Computed values

compound	space group	case	theory	remark	result
Sr₃Au₄Al₂(010) surface	C2/m	6.9 Å film	r2SCAN	-	density of states within about 0.2 eV of the Fermi level 0.576 states/eV per atom
aluminum(101̄0) surface	R3̄m	10.7 Å film	HISS	-	density of states within about 0.2 eV of the Fermi level 0.366 states/eV per atom
Ru₇Co(112̄0) surface	P6̄m2	4.0 Å film	LDA	-	density of states within about 0.2 eV of the Fermi level 1.508 states/eV per atom; spin polarisation near the Fermi level -1.93 %; largest spin moment on one atom 1.446 μB
Hf₂Ru₆C(111) surface	Fm3̄m	4.6 Å film	HSE06	-	density of states within about 0.2 eV of the Fermi level 0.803 states/eV per atom
RhPd₂In₆	P3̄m1	-	r2SCAN	-	density of states within about 0.2 eV of the Fermi level 0.412 states/eV per atom
Y₄Ru₂Ag	R3̄m	-	HSE06	-	density of states within about 0.2 eV of the Fermi level 0.461 states/eV per atom
Ti2PtAl3	Cmmm	(100) surface, 9.5 Å film	LDA	-	density of states within about 0.2 eV of the Fermi level 0.762 states/eV per atom
damiaoite (PtIn₂)	-	-	HSE06	-	density of states within about 0.2 eV of the Fermi level 0.329 states/eV per atom; mean Fermi velocity 13.33 10⁵ m/s
ScCo₂ZnGe₂(112̄0) surface	P3̄m1	7.9 Å film	HSE06	-	density of states within about 0.2 eV of the Fermi level 0.441 states/eV per atom
Sc2Ag2Al	Cmmm	(110) surface, 4.2 Å film	r2SCAN	-	density of states within about 0.2 eV of the Fermi level 0.856 states/eV per atom
RuZn₂Si(101̄0) surface	P6₃/mmc	3.4 Å film	r2SCAN+SOC	doubtful	density of states within about 0.2 eV of the Fermi level 0.405 states/eV per atom
MgLa₂Pt₂Al₃(010) surface	Cm	6.5 Å film	r2SCAN	-	density of states within about 0.2 eV of the Fermi level 0.682 states/eV per atom
RhCu₈(110) surface	I4/mmm	10.7 Å film	LDA	-	density of states within about 0.2 eV of the Fermi level 0.439 states/eV per atom
Sr4ZnIn3	P4/mmm	(110) surface, 5.6 Å film	r2SCAN	doubtful	density of states within about 0.2 eV of the Fermi level 0.664 states/eV per atom
Ru3PtGeSi3	-	(110) film, about 11 Å thick	EV93	-	density of states within about 0.2 eV of the Fermi level 0.334 states/eV per atom
Ti₄VPd₃(110) surface	P4/mmm	10.2 Å film	GAM	doubtful	density of states within about 0.2 eV of the Fermi level 1.193 states/eV per atom; spin polarisation near the Fermi level 13.48 %; largest spin moment on one atom 1.911 μB
Fe₅Al₄Si(101) surface	P4/mmm	11.0 Å film	PBEsol	-	density of states within about 0.2 eV of the Fermi level 0.935 states/eV per atom; spin polarisation near the Fermi level -40.69 %; largest spin moment on one atom 2.741 μB
SrAu₂In(101̄0) surface	P6₃/mmc	4.1 Å film	r2SCAN+SOC	-	density of states within about 0.2 eV of the Fermi level 0.480 states/eV per atom
Fe5As	Cmmm	(010) surface, 5.9 Å film	PBEsol	-	density of states within about 0.2 eV of the Fermi level 1.153 states/eV per atom; spin polarisation near the Fermi level -23.91 %; largest spin moment on one atom 2.647 μB
BaRhCu2	R-3m	-	PBEsol	-	density of states within about 0.2 eV of the Fermi level 0.524 states/eV per atom; mean Fermi velocity 4.588 10⁵ m/s; shear modulus (Hill average) 25.25 GPa; Young's modulus (Hill average) 67.83 GPa; elastic constant C11 172.8 GPa; elastic constant C12 77.62 GPa
UPtAl(101̄0) surface	P6̄2m	11.9 Å film	PBEsol	-	density of states within about 0.2 eV of the Fermi level 2.054 states/eV per atom; spin polarisation near the Fermi level 66.24 %; largest spin moment on one atom 2.201 μB
Zr₂AlC(112̄0) surface	R3̄m	8.2 Å film	LDA	-	density of states within about 0.2 eV of the Fermi level 0.738 states/eV per atom
ScZrRuGa(110) surface	P4mm	9.2 Å film	r2SCAN+SOC	-	density of states within about 0.2 eV of the Fermi level 0.648 states/eV per atom
TiVC(110) surface	I4₁md	8.5 Å film	HSE06	-	density of states within about 0.2 eV of the Fermi level 0.326 states/eV per atom
Zr₂Ge	P4/nmm	-	LDA	-	density of states within about 0.2 eV of the Fermi level 0.660 states/eV per atom
SmCuSi	P6₃/mmc	-	HSE06	-	density of states within about 0.2 eV of the Fermi level 0.417 states/eV per atom; spin polarisation near the Fermi level 67.68 %; largest spin moment on one atom 5.141 μB
Ir₂CuO₆(100) surface	P4₂/mnm	8.9 Å film	HSE06	-	density of states within about 0.2 eV of the Fermi level 0.329 states/eV per atom
Y₃PtIn₃Sn₂(101̄0) surface	P6̄2m	13.0 Å film	rev-vdW-DF2	-	density of states within about 0.2 eV of the Fermi level 0.382 states/eV per atom
YNi₂Zn₄	-	thin film exposing the (100) face, about 10 Å thick (on the ordered crystal's own axes), with Ag for the outermost Zn	PBEsol	-	density of states within about 0.2 eV of the Fermi level 0.745 states/eV per atom
CrCo	Pmma	-	r2SCAN+rVV10	-	density of states within about 0.2 eV of the Fermi level 1.037 states/eV per atom; mean Fermi velocity 3.141 10⁵ m/s
ordered TiTa₀.₅Nb₀.₅C₂(110) surface	P4mm	4.4 Å film	r2SCAN+SOC	-	density of states within about 0.2 eV of the Fermi level 0.359 states/eV per atom
ordered Zr₀.₅Ti₀.₅Si₂(010) surface	P1̄	15.1 Å film	PBEsol	-	density of states within about 0.2 eV of the Fermi level 0.379 states/eV per atom